Calculated properties

We ran rev-vdW-DF2 on gaseous Ba(C5Me5)2(C4H13N3) (C4H13N3 has SMILES NCCNCCN) (from the crystal with space group C2/c, 4 formula units per primitive cell, an ordered model of a disordered crystal) and found that its lowest ω_harm is 7 cm⁻¹. When gaseous Cu(C4H2Cl6N3)2 (C4H2Cl6N3 has SMILES N=C(N=C([NH-])C(Cl)(Cl)Cl)C(Cl)(Cl)Cl) (from the crystal with space group P-1, 1 formula unit per primitive cell) is calculated with rev-vdW-DF2, the lowest ω_harm is 8 cm⁻¹.